First-principles data

[r²SCAN] Mg3Y3Au2Ga in P-62m, (10-10) surface, 13.1 Å film: calculated E_g = 0.00 eV
[PBE0] CuAgZnGeSe₄ in C2: calculated E_g = 1.40 eV
[r²SCAN] Cs₄CuAgAs₂ in C2/m: calculated E_g = 1.22 eV
[r²SCAN+rVV10] Zr5Ru4Ni in P4/mmm: calculated E_g = 0.00 eV
[HSE06] YNi2Cu4, (101) film, about 8 Å thick (on the ordered crystal's own axes), with Au for the outermost Cu: calculated E_g = 0.00 eV
[HSE06] RbLuO₂ in P6₃/mmc, (11-20) slab, t_film = 6.8 Å: calculated E_g = 2.97 eV
[HSE06] In₂GeSTe₂ in P3m1, (11-20) slab, t_film = 4.1 Å: calculated E_g = 1.20 eV
[HSE06] RbNa₂As in Pmmn: calculated E_g = 0.58 eV
[HSE06] PtNi₂B in Cmcm, (001) slab, t_film = 10.5 Å: calculated E_g = 0.00 eV
[HSE06+D3(BJ)] CuAsO₂ in P-1, free-standing 2D crystal, 3-layer: calculated E_g = 2.56 eV
[HSE06] ScCuOS in P4/nmm, (100) surface, 10.8 Å film (remark: doubtful: the cells may differ in a second way, such as a distortion that only some of them made, so their differences needn't come from the stated change): calculated E_g = 2.66 eV
[HSEsol] La₂ScTiO₆ in P2₁/c, (010) slab, t_film = 11.3 Å: calculated E_g = 1.98 eV